Calculations on TiSnF8 (Pc) with r2SCAN+rVV10 yield an exfoliation energy of 19.5 meV/Å² and an exfoliation energy without the dispersion term of 7.6 meV/Å².

Calculations on TiAs2S5 (C2) with vdW-DF-cx yield an exfoliation energy of 25.2 meV/Å².